First-principles data

compound, symmetry, case, functional, result
monoclinic ZrTi3N4, "C2/m, No. 12", -, MACE-MPA-0 (machine-learned potential), volume 10.3 Å³/atom
trigonal Sc2VN3, "P-3m1, No. 164", "Cd replacing vanadium, 1 of 4 replaced", optB88-vdW, density of states within about 0.4 eV of the Fermi level 0.316 states/eV per atom